Calculated properties

crystal	system	functional	remark	root-mean-square width of the entire electron spin resonance spectrum arising from indium, gallium and hydrogen hyperfine interactions [mT]	rms width of the whole ESR spectrum from In, Ga and H hyperfine coupling with the dominant nucleus omitted [mT]	spin delocalization (participation ratio, fraction of the ~170-atom cell)
amorphous InGaZnO4 with a low mass density of 5.24 g cm⁻³	O vacancy (charge +1; the missing O was bonded to 1 In, 1 Ga and 1 Zn; nearest metals In at 1.8 Å, Zn at 2.1 Å, Ga at 2.8 Å, In at 3.0 Å and Ga at 3.3 Å)	HSE06 on r2SCAN geometries	not checked against measurements; a learned potential made the glass; this form is never the stable one in HSE06	539.4	9.3	0.024